Within B3LYP-D4/C-PCM, Si(OH)₃-GeH₃ + HF + H₃O⁺ (aq), TS3 of Si-Ge cleavage, SiGe cluster model (3 further explicit waters, etchant at 1 mol/L, its parts already together, associative path; at this point: 2 H transfers) is found to have a silicon–germanium separation along the bond to the leaving group of 4.058 Å and an imaginary frequency magnitude of 719 cm^-1.

the transfer of one hydrogen atom from NH₃* to the surface, leaving NH₂*, on Ir(211) initially covered with 1.6 Cp rings/nm² (1.82 nm² of surface per periodic cell) was studied in harmonic transition-state theory on rev-vdW-DF2 (remark: this method missed its lab check on clean surfaces' barriers; any barrier to entering the layer is left out), where its decadic logarithm of the reactive sticking coefficient at 300 °C in the absence of blocking by the layer equals -0.3.

Within HSE06 on r²SCAN geometries, a Ga atom (bonded to 4 O; 3.90 Å from the defect) at an O vacancy holding one H (charge -1; as H on metal; the missing O was bonded to 1 Ga and 2 Zn; nearest metals Zn at 1.3 Å, Zn at 2.0 Å, Ga at 2.7 Å, Ga at 3.2 Å and Ga at 3.4 Å) in amorphous gallium zinc oxide with an atomic Ga:Zn ratio of 1:2 (remark: such values missed their lab check; a learned potential made the glass; metals trap two of the electrons, and in HSE06 such forms are almost never as stable as charge +1) is found to have a ⁷¹Ga C_Q of 10.7 MHz.

Within DD-PBE0 on HSE06 geometries, a vanadium atom occupying a Ge lattice site in rutile germanium oxide (charge -1, spin 1, about D2h symmetry, nucleus: Ge with 6 O at 1.84 to 1.93 Å, 2.87 Å from the atom with the most spin, mean of 2 alike) (remark: the isotropic part lacks core polarization) is found to have an isotropic ⁷³Ge hyperfine constant of -13.2 MHz and a ⁷³Ge axial hyperfine parameter b (defined by A∥ = a + 2b) of -0.17 MHz.

The (Al_Mg + Ti_Mg) complex in MgO (magnesia) (q = +1, S = 1, near-C2v point group) was studied in r²SCAN on HSE06 geometries, where its integrated spin density summed over all Al sites equals 0.01 electrons, its integrated spin density summed over all Mg sites equals 0.07 electrons, its integrated spin density summed over all O sites equals 0.28 electrons and its integrated spin density summed over all Ti sites equals 1.65 electrons.

Al on Hf's site next to Sc on Hf's site in HfO2 (Pca21) (charge -1, spin 1/2, about C1 symmetry, nucleus: O with 1 Al at 1.99 Å and 2 Hf at 2.05 to 2.17 Å, 2.32 Å from the atom with the most spin) was studied in HSE06 (remark: this charge is never the stable one; the electron may be partly the host's own), where its isotropic ¹⁷O hyperfine constant A_iso equals -43.0 MHz, its axial component of the ¹⁷O hyperfine tensor, (A∥ − A_iso)/2 equals -31.8 MHz, its ¹⁷O quadrupolar coupling constant C_Q equals -2.15 MHz, its quadrupole asymmetry parameter equals 0.47, its local spin population from Voronoi analysis equals 0.188 electrons and its s-projected spin magnetization within the atom's PAW sphere equals 0.007 electrons.

Within CCSD(T)//ωB97X-D3(BJ), gaseous FeF2(CO)2 (name: dicarbonyldifluoroiron) (remark: not checked against measurements; a ground state's spin is unsure) is found to have an adiabatic ionization energy of 8.98 eV, an adiabatic electron affinity (EA_a) of 1.81 eV and a VDE (anion) of 2.59 eV.

Within r²SCAN-D4//ωB97X-D3(BJ), the gas-phase reaction of Sb(N(CH₃)₂)3 with atomic chlorine to form Sb(CH₃NCH₂)(N(CH₃)₂)2 and HCl is found to have a Δ_rH(298 K) of -69.7 kJ mol⁻¹.